Simulation summary

compound  case  method  remark  lg(D / cm² s⁻¹) at 100 °C, Fermi level at EC, with trapping at charge 0  lg(D / cm² s⁻¹) at 200 °C, Fermi level at EC, with trapping at charge 0  lg(D / cm² s⁻¹) at 300 °C, Fermi level at EC, with trapping at charge 0  lg(D / cm² s⁻¹) at 400 °C, Fermi level at EC, with trapping at charge 0
an O vacancy in amorphous InGaZnO4 of low density (5.24 g/cm³)  168-atom sample no. 8  HSE06 + transition-state theory with r²SCAN prefactors  a learned potential made the glass; not checked against measurements  -24.2  -19.3  -16.1  -13.9